Calculations on Ag2Cu4AsPS8 (space group Pm) with HSE06 yield an avg. distance from P to its 4 NNs of 2.061 angstrom and an avg. distance from As to its 4 NNs of 2.191 angstrom.
With r2SCAN+rVV10, we obtain for CrPS4 (space group C2/m) an avg. distance from P to its 4 NNs of 2.054 angstrom.